DFT results

Task: estimate the HSE06 result for Ga2V2O7 (C2/m).
Answer: calculated energy gap 1.01 eV

Q: What does HISS give for the (010) surface of TiVO4 (P21/m) (7.3 Å film)?
A: The calculated energy gap is 3.35 eV.

Task: estimate the OFR2 result for the (001) facet of zinc tantalate (ZnTa2O6) (P42/mnm) (slab thickness = 9.2 Å).
Answer: calculated energy gap 2.99 eV
Experiment gives bulk ZnTa2O6 (Pbcn) a band gap of 4.36 eV.

Task: estimate the r2SCAN result for Sc3 Si1 Sn4 (P-6).
Answer: calculated energy gap 0.00 eV

Task: estimate the PBEsol result for the (010) surface of CuGaSTe (Cc) (12.0 Å film).
Answer: calculated energy gap 1.13 eV

Task: estimate the HSE06 result for a (100)-oriented Ga1 Ir1 Sc1 surface (Pnma) (slab thickness = 6.3 Å).
Answer: calculated energy gap 0.00 eV

Q: What does DD-PBE0 give for Ba1 F6 Ni1 Sr1 (P3m1)?
A: The calculated energy gap is 9.62 eV.

Task: estimate the HSE06 result for Pb3 Si4 Zn5 (P-43m).
Answer: calculated energy gap 0.00 eV

Q: What does HISS+SOC give for a (110)-oriented Al3 Ni2 Ta1 surface (P4/mmm) (slab thickness = 6.1 Å)?
A: The calculated energy gap is 0.00 eV.

Task: estimate the HSE06 result for Hg3 S4 Sn1 (I-42m).
Answer: calculated energy gap 1.20 eV

Task: estimate the HSE12s result for a (101)-oriented Ag1 Cu5 Zn4 surface (P4/mmm) (slab thickness = 8.6 Å).
Answer: calculated energy gap 0.00 eV

Task: estimate the HSE06 result for a (100)-oriented Cd4 S1 Te4 Zn1 surface (Imm2) (slab thickness = 6.7 Å) (remark: doubtful: the cells may differ in a second way, such as a distortion that only some of them made, so their differences needn't come from the stated change).
Answer: calculated energy gap 2.07 eV

Task: estimate the r2SCAN result for the (100) surface of TiAgAl2 (I-4m2) (3.9 Å film).
Answer: calculated energy gap 0.00 eV

Task: estimate the HSE12 result for the (101) facet of rubidium calcium chloride (RbCaCl3) (P4/mbm) (slab thickness = 8.7 Å).
Answer: calculated energy gap 6.47 eV

Task: estimate the HISS result for a (100)-oriented K1 Li1 S1 surface (P4/nmm) (slab thickness = 17.1 Å).
Answer: calculated energy gap 3.78 eV

Q: What does r2SCAN give for a sheet of Tl2HfSe3 (P21/m) (1 layer)?
A: The calculated energy gap is 1.09 eV.

Q: What does HSE06+D3(BJ) give for Pd2 S1 Se1 Te2 (P3m1)?
A: The calculated energy gap is 0.00 eV.

Task: estimate the HISS result for a (010)-oriented Ge5 Si1 surface (P21/m) (H-passivated thin film, t = 4.0 Å).
Answer: calculated energy gap 3.02 eV

Task: estimate the rev-vdW-DF2 result for TaW3Si8 (C2/m).
Answer: calculated energy gap 0.00 eV

Task: estimate the HSE06 result for Pt1 Se1 Sn1 (Pca21).
Answer: calculated energy gap 0.69 eV

Task: estimate the r2SCAN result for a (10-10)-oriented Cr1 I6 Li1 Rb2 surface (P-3m1) (slab thickness = 20.5 Å).
Answer: calculated energy gap 1.32 eV

Task: estimate the r2SCAN result for a (010)-oriented Pb1 S1 Se1 Sn1 surface (P21/m) (slab thickness = 6.3 Å).
Answer: calculated energy gap 0.67 eV

Q: What does HSE06 give for a (010) film of Zr2O (about 8 Å thick, with Sn for the outermost Zr)?
A: The calculated energy gap is 0.00 eV.

Q: What does HSE06 give for a (100)-oriented film of Al2 Ca1 Se4 (thickness: approx. 7 Å, indexing: ordered cell)?
A: The calculated energy gap is 3.95 eV.

Q: What does HSE06 give for a (100)-oriented Mo1 Ta5 surface (C2/m) (slab thickness = 19.6 Å)?
A: The calculated energy gap is 0.00 eV.

Q: What does PBEsol give for a (001)-oriented film of Au2 Cu2 Pd1 Zn2 (thickness: approx. 12 Å, indexing: ordered cell, substitution: Cd for outermost Au)?
A: The calculated energy gap is 0.00 eV.

Q: What does HSE06 give for a (101)-oriented film of La1 Sc5 Zn4 (thickness: approx. 10 Å, indexing: ordered cell, substitution: Mg for outermost Sc)?
A: The calculated energy gap is 0.00 eV.

Q: What does WC give for GeC (P42/mnm)?
A: The calculated energy gap is 2.15 eV.

Task: estimate the HSE06 result for Ga3 Ir1 Y2 (P63/mmc).
Answer: calculated energy gap 0.00 eV

Task: estimate the HSE06 result for As1 P7 Zn4 (P1).
Answer: calculated energy gap 2.00 eV

Q: What does r2SCAN+SOC give for the (11-20) facet of cesium hexafluoroiodate(V) (CsIF6) (R-3) (slab thickness = 16.2 Å)?
A: The calculated energy gap is 4.26 eV.

Task: estimate the PBEsol result for a (10-10)-oriented Fe3 V1 Zr2 surface (P63/mmc) (slab thickness = 4.3 Å) (remark: doubtful).
Answer: calculated energy gap 0.00 eV